Simulation summary

Be6Te5Se (Cm) was studied in PET-OMat-S (machine-learned potential), where its transverse speed of sound in a polycrystal equals 2.902 km/s and its elastic Debye temperature equals 341.9 K.
Within MACE-MPA-0 (machine-learned potential), LuBiV2O8 (I-4) is found to have a transverse speed of sound in a polycrystal of 2.769 km/s and an elastic Debye temperature of 399.0 K.
Lu3InAl4O12 (R3) was studied in SevenNet-l3i5 (machine-learned potential), where its transverse speed of sound in a polycrystal equals 3.507 km/s and its elastic Debye temperature equals 531.3 K.
La2MgIn9 (P-3m1) was studied in PET-OMAD-S (machine-learned potential), where its transverse speed of sound in a polycrystal equals 1.050 km/s and its elastic Debye temperature equals 120.9 K.
Li6VBr7Cl (I4mm) was studied in PET-OMat-S (machine-learned potential), where its transverse speed of sound in a polycrystal equals 1.973 km/s and its elastic Debye temperature equals 233.3 K.
Within revPBE, ordered Si0.625Ge0.375 (P-43m) is found to have a transverse speed of sound in a polycrystal of 4.089 km/s and an elastic Debye temperature of 479.6 K.
Y3ScCu4 (Im-3m) was studied in PBEsol, where its transverse speed of sound in a polycrystal equals 2.473 km/s and its elastic Debye temperature equals 307.1 K.
Ta2WNb2MoC3N3 (Cm) was studied in PET-OMat-S (machine-learned potential), where its transverse speed of sound in a polycrystal equals 3.731 km/s and its elastic Debye temperature equals 561.2 K.
Within MACE-MPA-0 (machine-learned potential), Al2InN3 (Cmc21) is found to have a transverse speed of sound in a polycrystal of 4.397 km/s and an elastic Debye temperature of 634.5 K.
Within PBEsol, ZnCdO2 (P4/mmm) is found to have a transverse speed of sound in a polycrystal of 2.673 km/s and an elastic Debye temperature of 396.3 K.
CdHg5S6 (P31m) was studied in Stillinger-Weber (force field), where its transverse speed of sound in a polycrystal equals 1.924 km/s and its elastic Debye temperature equals 219.3 K.
HfSn3Ge2Si2O16 (C2) was studied in SevenNet-l3i5 (machine-learned potential), where its transverse speed of sound in a polycrystal equals 2.709 km/s and its elastic Debye temperature equals 416.8 K.
Mg3Zn5Se6Te2 (P1) was studied in PET-OMat-S+D3(BJ) (machine-learned potential), where its transverse speed of sound in a polycrystal equals 2.042 km/s and its elastic Debye temperature equals 232.3 K.
AlGaI6O18 (P3) was studied in PBEsol, where its transverse speed of sound in a polycrystal equals 2.039 km/s and its elastic Debye temperature equals 280.4 K.
Nb3BC (Pmc21) was studied in PET-OMAD-S (machine-learned potential), where its transverse speed of sound in a polycrystal equals 4.310 km/s and its elastic Debye temperature equals 621.7 K.
Cs3RbAs4O8 (Pm) was studied in MACE-MPA-0+D3(BJ) (machine-learned potential), where its transverse speed of sound in a polycrystal equals 1.393 km/s and its elastic Debye temperature equals 165.4 K.
Within Stillinger-Weber (force field), Hg3ZnCdSeTe4 (Cm) is found to have a transverse speed of sound in a polycrystal of 1.554 km/s and an elastic Debye temperature of 164.5 K.
ordered Bi4Te2.5Se0.5 (P2/m) was studied in GFN1-xTB (tight binding), where its transverse speed of sound in a polycrystal equals 1.823 km/s and its elastic Debye temperature equals 194.0 K.
Within MEAM (force field), MnFe3 (Pm-3m) is found to have a transverse speed of sound in a polycrystal of 2.445 km/s and an elastic Debye temperature of 359.4 K.
NaLiAg8Cl10 (P-1) was studied in MACE-MPA-0 (machine-learned potential), where its transverse speed of sound in a polycrystal equals 1.121 km/s and its elastic Debye temperature equals 135.4 K.
NiPt3As8 (R-3) was studied in PET-OMat-S (machine-learned potential), where its transverse speed of sound in a polycrystal equals 2.694 km/s and its elastic Debye temperature equals 340.8 K.
Within PET-OMAD-S (machine-learned potential), MgCd2Hg3S6 (Cm) is found to have a transverse speed of sound in a polycrystal of 1.638 km/s and an elastic Debye temperature of 189.2 K.
In2AlGaP2As2 (Fmm2) was studied in PET-MAD-S 1.6+D3(BJ) (machine-learned potential), where its transverse speed of sound in a polycrystal equals 2.742 km/s and its elastic Debye temperature equals 316.0 K.
Within PBE, Ta3Mo (Fm-3m) is found to have a transverse speed of sound in a polycrystal of 2.059 km/s and an elastic Debye temperature of 265.7 K.